How well do first-principles methods describe calciolangbeinite (K2Ca2(SO4)3) (P212121)?

Density: calculated: r2SCAN 2.71 g/cm³ | measured: 2683 kg/m³, or 2.683 g/cm³ (calcium langbeinite, orthorhombic, X-ray); 2.686 g/cm³ (calcium langbeinite, orthorhombic, low-temperature phase, below 184 C, X-ray); 2.68 g/cm³ (calcium langbeinite)